Computed values

r²SCAN gives hexagonal PdBi in P6₃/mmc a plasma energy ħω_p along a of 7.3 eV and a Drude plasma energy ħω_p in the c direction of 6.6 eV.

PBEsol + spin-orbit coupling predicts that tetragonal Pt₂Ge in I4/mmm has an ωp of 6.6 eV, an RMS Fermi speed of 1.00 ×10⁶ m/s, a logarithmic average phonon frequency ω_log of 8.6 meV, an Allen–Dynes root-mean-square phonon frequency ω2 of 13 meV, a product λ⟨ω²⟩ of electron-phonon coupling strength and mean-square phonon energy of 48 meV² and a phonon energy at 50% of the integrated e-ph coupling strength λ of 7.9 meV.

r²SCAN gives ScAg2 in I4/mmm an ωp of 4.4 eV, an RMS Fermi speed of 0.62 ×10⁶ m/s, a DOS at EF summed over both spin channels of 0.36 per eV per atom, an electron-phonon coupling parameter λep of 0.15, a transport EPC parameter of 0.16 and a phonon energy at 50% of the integrated transport EPC strength λtr of 14 meV.

r²SCAN predicts that monoclinic Sr₂AgAl₃ in Cm has an ωp of 3.5 eV, an RMS Fermi speed of 0.42 ×10⁶ m/s, a DOS at EF summed over both spin channels of 0.67 per eV per atom, an electron-phonon coupling parameter λep of 0.53, a transport EPC parameter of 0.55 and a phonon energy at 50% of the integrated transport EPC strength λtr of 14 meV.